DFT results

A neutral fluorine vacancy (next to 1 Mn and 2 Zn) in ZnMnF<sub>4</sub> (space group Pnc2) (24-atom supercell) was studied in DFT (LDA) (remark: not the ground state), where its net spin moment of the cell equals 19.05 μB and its largest spin moment on one atom equals 4.850 μB.
Within DFT-PBEsol, MnTiSb(100) (space group P4/nmm) (4.1-Å-thick slab) is found to have a work function of 4.06 eV.